DFT results

r²SCAN run on monoclinic CaPbCdO2Cl2 [Cm] finished: lattice constant a = 12.49 Å, cell length b = 3.827 Å, c = 7.248 Å, calculated density = 5.268 g/cc, mean nearest-neighbour distance = 2.363 Å, conventional unit cell angle β = 122.7 degrees
r²SCAN run on orthorhombic CdZn5Te6 [Pmm2] (remark: without LO-TO splitting) finished: highest-frequency Γ mode without LO–TO splitting = 189 cm-1
r²SCAN run on monoclinic RbHS [P21/m], (010) biaxial strain, ε = +1.5% finished: volume per atom = 27.0 Å³/atom
LDA run on tetragonal CsLiSe [P4/nmm] finished: volume per atom = 26.5 Å³/atom
r²SCAN run on monoclinic SnGeS4 [P21] finished: harmonic average of the effective mass of holes over crystal directions = 1.637 mₑ, highest Gamma-point phonon wavenumber of the calculated cell = 421.9 cm-1, enthalpy of mixing ΔH_mix from the P21 end members SnS2 and GeS2 = -16.39 meV per atom
SevenNet-0 (machine-learned potential) run on tetragonal ScNaF4 [P4/mmm] finished: min. optical phonon freq. at Γ (imag. as negative) = 113.4 cm-1
PBEsol+D3 run on tetragonal Cd2ZnSeTe2 [I-4m2] finished: theoretical band gap = 0.67 eV
rVV10 run on monoclinic WTi2S2Se4 [Cm] finished: incompressibility = 47 GPa